Calculated properties

With DFT-r2SCAN, we obtain for Mo3Nb2 (#166) (external pressure of 4 GPa) (remark: without LO-TO splitting) a highest-frequency Γ mode without LO–TO splitting of 253 cm⁻¹. Calculations on Hf3SrBaS8 (#8) with DFT-PBEsol yield a relative permittivity εr (electronic contribution, averaged over directions) of 6.574 and a directionally averaged long-wavelength refractive index of 2.564. Calculations on V2BaAs2O11 (#166) with DFT-PBEsol yield an electron band mass of 0.70 m_e. With DFT (LDA), we obtain for Al2GaN3 (#36) an E_f of -1.4 eV per atom. Calculations on ScInS3 (Cmc21) with r2SCAN+D3(BJ) yield a computed band gap of 2.0 eV. Calculations on PtLaAg (#129) (fixed MgLaPt cell) with DFT-r2SCAN yield a near-Fermi-level density of states (DOS, window half-width ≈ 0.2 eV) of 0.448 states/eV per atom, a free-carrier plasma energy averaged over all directions of 4.322 eV, a free-carrier plasma energy in the ab plane of 4.457 eV, an intraband plasma frequency ωp (E ∥ c) of 4.038 eV, a ρ × λ (directional average) of 17.24 10⁻¹⁶ Ω m² and an in-plane ρλ product of 17.36 10⁻¹⁶ Ω m². With DFT-HSE06, we obtain for Zr2HgN (Cmcm) a near-Fermi-level density of states (DOS, window half-width ≈ 0.2 eV) of 0.402 states/eV per atom. With DFT-HSE06, we obtain for CZTS (#111) (-3.6% biaxial strain in (001), no Poisson relaxation) a computed band gap of 1.3 eV. Calculations on MnFr2I2Cl4 (#139) with DFT-PBEsol yield an E_f of -1.3 eV per atom. With DFT-r2SCAN, we obtain for Pt2K4S2TeSe (#8) an E_f of -1.0 eV per atom. Calculations on Na2CN2 (C2/m) with DFT-HSE06 yield an E_f of -0.5 eV per atom. With DFT-HSE06, we obtain for GaAl3PAs3 (Pmm2) a lattice parameter a of 3.982 Å, a b-axis lattice constant of 7.966 Å, a unit cell dimension c of 5.622 Å, a ρ of 3.784 g/cm³, an average nearest-neighbor distance ⟨dNN⟩ of 2.417 Å and an average distance between Al and its 4 nearest neighbours of 2.441 Å. Calculations on NaSnGaF6 (P312) with DFT-PBEsol yield an elastic modulus C13 of 46.31 GPa, an elastic modulus C33 of 66.49 GPa, an elastic modulus C44 of 29.19 GPa, a Poisson's ratio νH in the Hill approximation of 0.357, a longitudinal acoustic velocity (polycrystalline average) of 4.494 km s⁻¹ and a transverse elastic wave velocity in the polycrystal of 2.119 km s⁻¹. With SCAN+rVV10, we obtain for GaRbGeCl6 (#149) (remark: doubtful) a directional harmonic mean hole mass ⟨1/mh*⟩⁻¹ of 7.403 m_e. With DFT-PBEsol, we obtain for In2SbAs (#122) a cell volume per atom of 31 Å^3/atom. Calculations on Ag3NbTa (#63) with DFT-PBEsol yield a lowest zone-center optical phonon frequency (negative if imaginary) of 71.26 cm⁻¹. Calculations on GaIn2Zr (#139) with OFR2 yield a computed band gap of 0.0 eV. With HSE03, we obtain for RbLaSnBr6 (P312) a computed min. direct gap of 4.085 eV. Calculations on SnGe (P-6m2) with DFT-r2SCAN yield a cell volume per atom of 29 Å^3/atom. With DFT-r2SCAN, we obtain for Ga2Al2PAsSb2 (#38) an E_f of -0.4 eV per atom. Calculations on VAlNaO4 (#82) with DFT-PBEsol yield an E_f of -2.4 eV per atom. Calculations on KNa2P (Fm-3m) with DFT-PBEsol yield a K0 of 25 GPa. With DFT-PBEsol, we obtain for AuPt5 (#123) (external pressure of 15 GPa) a computed band gap of 0.0 eV. With BEEF-vdW, we obtain for GaB3N3As (R3m) (on the lattice of AlB3N3As) a near-Fermi-level density of states (DOS, window half-width ≈ 0.2 eV) of 0.095 states/eV per atom.